Calculated properties

PET-MAD-S 1.6 (machine-learned potential) run on Ca4RhAg3 [R-3m] finished: bulk modulus = 49 GPa
DFT (PBEsol) run on NbGeAs [P4/nmm] finished: bulk modulus = 155 GPa
r2SCAN meta-GGA run on Hg2GaAlCl4 [Cm] finished: bulk modulus = 11 GPa
PET-OMat-S (machine-learned potential) run on La4InGa3O12 [P-1] finished: bulk modulus = 149 GPa
MACE-MPA-0 (machine-learned potential) run on Mg2Mn3S2Te3 [R3m] finished: bulk modulus = 39 GPa
DFT (PBEsol) run on Sr2BiI [P4/mmm], on the lattice of Ca2BiI finished: bulk modulus = 50 GPa
DFT (PBEsol) run on Ni5S [C2/m] finished: bulk modulus = 208 GPa
rev-vdW-DF2 run on SeO2 (selenious anhydride) [Fm-3m] finished: bulk modulus = 173 GPa
DFT (PBEsol) run on Ru2NiPtSi2 [P4/mmm] finished: bulk modulus = 246 GPa
DFT (PBEsol) run on V2RhCo [P4/mmm] finished: bulk modulus = 253 GPa
PET-MAD-S 1.6+D3(BJ) (machine-learned potential) run on HgGa4As4Se [R3m] finished: bulk modulus = 62 GPa
DFT (PBEsol) run on Hg2BeSTe2 [I-4m2] finished: bulk modulus = 53 GPa
DFT (PBEsol) run on Fe3As [Pm-3n] finished: bulk modulus = 184 GPa
r2SCAN meta-GGA run on Ti5Ni6Al [Immm], keeping the Ti5Ru6Al lattice finished: bulk modulus = 115 GPa
rev-vdW-DF2 run on PS2 [P-3m1], keeping the AsS2 lattice finished: bulk modulus = 22 GPa
r2SCAN meta-GGA run on ordered Sn0.5Ge0.5S2 [P-42c], keeping the SnGeSe4 lattice finished: bulk modulus = 14 GPa